Formula	System	Method	Remark	Isotropic ¹¹⁵In HFCC [MHz]	¹¹⁵In hyperfine coupling tensor principal component (smallest in magnitude) [MHz]	¹¹⁵In hyperfine interaction along the principal axis of second-strongest coupling [MHz]	Principal value of A(¹¹⁵In) with the largest magnitude [MHz]
amorphous InGaZnO4	In atom (neighbours O at 2.06, 2.12, 2.15, 2.20 and 2.31 Å; nearest metal In at 3.27 Å; 4.99 Å from the defect) at an O vacancy (charge +1; the missing O was bonded to 1 In and 3 Zn; nearest metals Zn at 1.9 Å, Zn at 2.0 Å, In at 2.2 Å, Zn at 2.4 Å and Ga at 3.4 Å)	LAK on r²SCAN geometries	not checked against measurements; a learned potential made the glass; it may ionize in a larger cell; the isotropic part lacks core polarization; this form is never the stable one in HSE06	207	204	205	211